Boltzmann equation in r2SCAN gives Hf7TiO16 (space group P-1) a r2SCAN phonon thermal conductivity κph in the direction of poorest heat conduction at 300 K of 4.90 W m⁻¹ K⁻¹ and a ⟨Γ/ω⟩ (phonon BTE, r2SCAN, 300 K) of 1.80 %.